Calculated properties

r²SCAN+rVV10 predicts that CsNa5Te3 in P-3m1 has a mean atomic volume of 35.4 Å3/atom.
r²SCAN+U+rVV10 predicts that MnScTiO4 in C2/m has a volumetric mass density of 4.23 g cm⁻³.